Computed values

Q: What does r²SCAN+rVV10 give for Zn4KAs3 (space group No. 123)?
A: The total magnetic moment per atom is 0.00 μB/atom.